Simulation summary

When a chlorine atom occupying a fluorine lattice site in a sheet of AcFBrI (substitution level 1/9) is calculated with PBEsol, the CBM depth below vacuum is 3.09 eV.
When a phosphorus atom occupying a germanium lattice site (next to 4 Si) in monoclinic Sn2Si5C4Ge3 (space group Cm) (11.1% P doping) is calculated with HSE06, the DOS within ~0.4 eV of E_F is 0.128 states/eV per atom.
We ran PET-OMAD-S (machine-learned potential) on tetragonal La4ZrTi3Si4 (space group I-42m) and found that its mean atomic volume is 22.6 Å³/atom.
We ran HISS on rhombohedral PtAg2Cu3(11-20) surface (space group R3m) (8.1-Å-thick slab) (remark: doubtful: it includes the strain energy of another functional's geometry) and found that its surface energy σ is 1.33 J/m^2.
We ran r2SCAN+rVV10 on tetragonal Sr2MgIn3Al4 (space group P-4m2) and found that its DOS within ~0.4 eV of E_F is 0.244 states/eV per atom.
When MnCr2TeO8 (space group Cmmm) is calculated with r2SCAN+rVV10 (remark: not the ground state), the mean atomic volume is 10.1 Å³/atom.
We ran r2SCAN+rVV10 on a neutral vacancy on the palladium sublattice (next to 2 Se and 4 Te) in monoclinic ordered PdTe1.5Se0.5 (space group P21) (supercell of 24 atoms) and found that its mean outward NN displacement Δr around the defect is 0.034 Å and its maximum host-atom displacement Δr_max is 0.145 Å.
When a neutral vacancy on the gold sublattice (site 4 of 4) in monoclinic Au8Cu3 (space group C2/m) (Cu-rich limit, 33-atom supercell) is calculated with PBEsol, the formation energy is 0.77 eV.
When the (110) surface of Li2UBr6 (space group C2/m) (11.4 Å film) is calculated with PBEsol, the magnetic moment per atom is 0.22 μB/atom.
When a neutral vacancy on the silicon sublattice (site 1 of 7) in monoclinic Sn2Ge3Si7 (space group Pm) (24-site supercell, all Δμ = 0 relative to the elemental phases) is calculated with HSE06 (remark: doubtful: it includes the strain energy of another functional's geometry), the formation energy is 2.55 eV.
When a neutral vacancy on the aluminum sublattice in cubic MnAuCuAl (space group F-43m) (supercell of 32 atoms) is calculated with PBEsol+DMFT, the max. long-lived d moment (PM state) is 3.689 Bohr magnetons and the largest instantaneous d-shell magnetic moment is 3.792 Bohr magnetons.
We ran r2SCAN on Na2H6N4C4O5F (space group Cm) (close pair) (remark: doubtful: it includes the strain energy of another functional's geometry) and found that its pairwise interaction energy ΔE_int (positive = repulsive) is -1.272 eV.